Simulation summary

Crystal; Space group; System; Method; Remark; Result
tetragonal Fe3Pd5; P4/mmm, #123; (110) surface plane, film thickness 3.8 Å; HSE; doubtful: it includes the strain energy of another functional's geometry; surface energy 1.53 J/m2
trigonal Hf3Zr2S8Te2; P-3m1, #164; neutral S-on-Te antisite (STe), 45-atom cell, chemical potentials of the pure elements; rVV10; -; formation energy -1.32 eV